formula & symmetry & system & method & remark & maximum directional lattice thermal conductivity at 300 K from the Boltzmann transport equation with r2SCAN [W/(m·K)] & κ$_{L}$ (avg., isotopically pure, 300 K, r2SCAN-BTE) [W/(m·K)] & aa component of the lattice thermal conductivity tensor at 300 K (BTE with r2SCAN force constants) [W/(m·K)] & r2SCAN lattice thermal conductivity κ$_{L}$ in the b direction at 300 K from the phonon Boltzmann equation [W/(m·K)] & lattice thermal conductivity along [001] at 300 K obtained by solving the BTE with r2SCAN force constants [W/(m·K)] \\
\hline
rhombohedral Y$_{4}$GeS$_{3}$ & R$\bar{3}$m & temperature: 300 & r²SCAN & without scattering by electrons; metallic, and in good metals electrons carry most of the heat; the lattice part leaves out scattering by electrons, so may be too high & 11.23 & 10.10 & 11.23 & 11.23 & 7.43 \\